First-principles data

Within HSE06+D3(BJ), S1 Sb4 Se1 Te4 (space group No. 10) is found to have a V/N of 28.2 Å^3/atom.

Within TASK, Ag2 F5 Sc1 (space group No. 71) (P = 6 GPa) is found to have a calculated minimum direct band gap of 3.133 eV.